DFT results

rev-vdW-DF2 gives H substituting for one Al atom at a depth of 5.4 Å in Al-terminated Al$_3$Ti(110) (H off-centre in the vacancy, vacancy formation energy included) (remark: this method missed its lab check on pure metals) a substitution energy of H for Al, H from gaseous ½ H$_2$, Al returned to solid Al of 2.10 eV.
r2SCAN+rVV10 on rescaled rev-vdW-DF2 geometries predicts that substitutional Cu at the Si site 0.7 Å below the Si/Ti-terminated TiSi(210) surface (axes labelled so that b < c < a) (remark: the same calculation in rev-vdW-DF2 missed its lab check on pure metals) has a Cu-for-Si substitution energy vs. solid copper and silicon of 1.77 eV and an energy change on moving the impurity to this site from an equivalent site 5.0 Å below the surface of 0.40 eV.
PBEsol on r2SCAN geometries gives Ga_W substitutional defect in amorphous W$_{39}$Si$_{23}$N$_{38}$ (arithmetic mean over sites) (remark: not checked against measurements; a learned potential made the glass) a site-substitution energy against elemental bulk Ga and W of 0.45 eV.
BEEF-vdW on rescaled rev-vdW-DF2 geometries gives substitutional Rh at the Co site 0.1 Å below the Co/Si-terminated CoSi(100) surface (remark: the same calculation in rev-vdW-DF2 missed its lab check on pure metals; the clean slab may be magnetic) a substitution energy of Rh for Co relative to solid Rh and ferromagnetic bulk Co of -0.81 eV.
RPBE on rescaled rev-vdW-DF2 geometries gives Al/Rh-terminated RhAl(110) with one Rh atom 4.3 Å below the surface replaced by Pd (remark: the same calculation in rev-vdW-DF2 missed its lab check on pure metals) a Pd-for-Rh substitution energy vs. solid palladium and rhodium of 0.58 eV.
BEEF-vdW on rescaled rev-vdW-DF2 geometries gives a single Ta dopant replacing a host atom 2.3 Å under the Ru(10$\bar{1}$1) surface (remark: the same calculation in rev-vdW-DF2 missed its lab check on pure metals) a Ta-for-Ru substitution energy vs. solid tantalum and ruthenium of -1.07 eV and an energy change on moving the impurity to this site from an equivalent site 4.4 Å below the surface of -0.27 eV.
BEEF-vdW on rescaled rev-vdW-DF2 geometries gives Pd substituting for one Si atom at a depth of 4.5 Å in Mo/Si-terminated tetragonal MoSi$_2$(110) (remark: the same calculation in rev-vdW-DF2 missed its lab check on pure metals) a Pd-for-Si substitution energy vs. solid palladium and silicon of 2.43 eV.
RPBE on rescaled rev-vdW-DF2 geometries gives Co/Si-terminated CoSi$_2$(110) with one outermost Co atom replaced by Mo (remark: the same calculation in rev-vdW-DF2 missed its lab check on pure metals) a substitution energy of Mo for Co relative to solid Mo and ferromagnetic bulk Co of 1.22 eV.
RPBE on rescaled rev-vdW-DF2 geometries predicts that Pd substituting for one Si atom at a depth of 0.5 Å in Si-terminated tetragonal WSi$_2$(112) (remark: the same calculation in rev-vdW-DF2 missed its lab check on pure metals) has a Pd-for-Si substitution energy vs. solid palladium and silicon of -0.45 eV and an energy change on moving the impurity to this site from an equivalent site 4.4 Å below the surface of -2.42 eV.
RPBE on rescaled rev-vdW-DF2 geometries predicts that Pd substituting for one Si atom at a depth of 5.4 Å in Sc-terminated ScSi(010) (lattice parameters c < a < b) (remark: the same calculation in rev-vdW-DF2 missed its lab check on pure metals; run without spin, though it may be magnetic) has a Pd-for-Si substitution energy vs. solid palladium and silicon of 0.37 eV.
r2SCAN gives Sb_W substitutional defect in amorphous W$_2$C (arithmetic mean over sites) (remark: not checked against measurements; a learned potential made the glass) a site-substitution energy against elemental bulk Sb and W of 2.36 eV.
RPBE on rescaled rev-vdW-DF2 geometries gives Zr substituting for one Si atom at a depth of 5.1 Å in Si-terminated PtSi(011) (axis convention b < a < c) (remark: the same calculation in rev-vdW-DF2 missed its lab check on pure metals) a Zr-for-Si substitution energy vs. solid zirconium and silicon of 0.29 eV.
PBEsol on r2SCAN geometries gives Sb on Ru's site in amorphous Ru50Ta50 (mean over sites) (remark: not checked against measurements; a learned potential made the glass; only 2 sites gave a value) a site-substitution energy against elemental bulk Sb and Ru of 0.52 eV.
RPBE on rescaled rev-vdW-DF2 geometries gives Si/Ti-terminated Ti$_5$Si$_3$(0001) with one Ti atom 3.8 Å below the surface replaced by In (remark: the same calculation in rev-vdW-DF2 missed its lab check on pure metals) a substitution energy of In for Ti (In referenced to gas-phase InH$_3$ minus 3/2 H$_2$, Ti to solid Ti) of 0.92 eV.
RPBE on rescaled rev-vdW-DF2 geometries gives Sc in place of one Ru atom in the top plane of the Al/Ru-terminated RuAl(110) surface (remark: the same calculation in rev-vdW-DF2 missed its lab check on pure metals) a Sc-for-Ru substitution energy vs. solid scandium and ruthenium of -0.97 eV and an energy change on moving the impurity to this site from an equivalent site 4.2 Å below the surface of -1.35 eV.
RPBE on rescaled rev-vdW-DF2 geometries gives a single Rh dopant replacing a host atom 4.6 Å under the Ta(110) surface (remark: the same calculation in rev-vdW-DF2 missed its lab check on pure metals) a Rh-for-Ta substitution energy vs. solid rhodium and tantalum of -1.32 eV.
r2SCAN gives Ga_Ru substitutional defect in amorphous Ru$_{46}$W$_{28}$N$_{26}$ (arithmetic mean over sites) (remark: not checked against measurements; a learned potential made the glass; only 2 sites gave a value) a site-substitution energy against elemental bulk Ga and Ru of -0.40 eV.
BEEF-vdW on rescaled rev-vdW-DF2 geometries predicts that Cu in place of one N atom 4.3 Å below the TiN(100) surface (remark: the same calculation in rev-vdW-DF2 missed its lab check on pure metals; run without spin, though it may be magnetic) has an E$_f$(Cu_N) with μ_Cu from bulk Cu and μ_N = E(NH$_3$, g) − 3/2 E(H$_2$) of 5.27 eV.
rev-vdW-DF2 gives Rh in place of one Mo atom 4.1 Å below the Si-terminated Mo3Si(110) surface (remark: this method missed its lab check on pure metals) a Rh-for-Mo substitution energy vs. solid rhodium and molybdenum of 0.59 eV.
PBEsol on r2SCAN geometries gives Ga_Ta substitutional defect in amorphous Ru$_{37}$Ta$_{37}$N$_{26}$ (arithmetic mean over sites) (remark: not checked against measurements; a learned potential made the glass; only 2 sites gave a value) a site-substitution energy against elemental bulk Ga and Ta of 1.61 eV.
RPBE on rescaled rev-vdW-DF2 geometries gives a single Ni dopant replacing a host atom 1.4 Å under the Mo(100) surface (remark: the same calculation in rev-vdW-DF2 missed its lab check on pure metals) a substitution energy relative to bulk Mo and ferromagnetic bulk Ni of 0.57 eV.
BEEF-vdW on rescaled rev-vdW-DF2 geometries gives Al/Co-terminated CoAl(110) with one Co atom 0.2 Å below the surface replaced by S (S moves off-site on relaxation) (remark: the same calculation in rev-vdW-DF2 missed its lab check on pure metals) an energy of substituting sulfur from gaseous H$_2$S less H$_2$ for cobalt, with the removed atom going to ferromagnetic solid cobalt of -1.11 eV and an energy change on moving the impurity to this site from an equivalent site 4.1 Å below the surface of -4.07 eV.
RPBE on rescaled rev-vdW-DF2 geometries predicts that the Sc_Ru defect 2.2 Å beneath the CsCl-type RuSi(110) surface with mixed Ru/Si termination (remark: the same calculation in rev-vdW-DF2 missed its lab check on pure metals) has a Sc-for-Ru substitution energy vs. solid scandium and ruthenium of 0.80 eV and an energy change on moving the impurity to this site from an equivalent site 4.2 Å below the surface of -0.61 eV.
r2SCAN+rVV10 on rescaled rev-vdW-DF2 geometries gives Sc substituting for one Zr atom at a depth of 4.6 Å in Si-terminated ZrSi$_2$(021) (lattice parameters c < a < b) (remark: the same calculation in rev-vdW-DF2 missed its lab check on pure metals) a Sc-for-Zr substitution energy vs. solid scandium and zirconium of 0.41 eV.
r2SCAN gives Zn_Ta substitutional defect in amorphous Ta$_4$N (arithmetic mean over sites) (remark: not checked against measurements; a learned potential made the glass) a site-substitution energy against elemental bulk Zn and Ta of 0.91 eV.
rev-vdW-DF2 predicts that a single Sn impurity on a subsurface Ni site 3.4 Å deep in ferromagnetic Ni(100) (remark: this method missed its lab check on pure metals) has a Sn-for-Ni substitution energy vs. α-Sn and ferromagnetic bulk Ni of -0.12 eV and an energy change on moving the impurity to this site from an equivalent site 5.2 Å below the surface of 0.01 eV.
PBEsol on r2SCAN geometries gives In_Cu substitutional defect in amorphous Cu$_{50}$Zr$_{50}$ (arithmetic mean over sites) (remark: not checked against measurements; a learned potential made the glass) a site-substitution energy against elemental bulk In and Cu of 0.20 eV.
PBEsol on r2SCAN geometries gives Ge_Ta substitutional defect in amorphous TaC (arithmetic mean over sites) (remark: not checked against measurements; a learned potential made the glass) a site-substitution energy against elemental bulk Ge and Ta of 3.45 eV.
RPBE on r2SCAN geometries predicts that Sb_Ta substitutional defect in amorphous TaC (arithmetic mean over sites) (remark: not checked against measurements; a learned potential made the glass) has a site-substitution energy against elemental bulk Sb and Ta of 4.09 eV.
BEEF-vdW on rescaled rev-vdW-DF2 geometries predicts that Rh substituting for one Si atom at a depth of 1.5 Å in Si-terminated IrSi(011) (axis convention b < a < c) (remark: the same calculation in rev-vdW-DF2 missed its lab check on pure metals; a whole plane shifted sideways, so it may depend on the slab's size) has a Rh-for-Si substitution energy vs. solid rhodium and silicon of 2.52 eV.
r2SCAN gives Hf_W substitutional defect in amorphous Ni$_{55}$W$_{45}$ (arithmetic mean over sites) (remark: not checked against measurements; a learned potential made the glass; only 1 site gave a value) a site-substitution energy against elemental bulk Hf and W of -0.77 eV.
rev-vdW-DF2 gives substitutional Nb at a lattice site 2.2 Å below the stepped Ir(211) surface (remark: this method missed its lab check on pure metals) a Nb-for-Ir substitution energy vs. solid niobium and iridium of -2.31 eV and an energy change on moving the impurity to this site from an equivalent site 4.6 Å below the surface of -0.46 eV.